First-principles data

At the r2SCAN+U level, a random solid solution of (Ti₀.₇₅Al₀.₂₅)₂O₃ (#2) shows a site-averaged size of the atomic-sphere spin moment on titanium of 0.63 μ_B.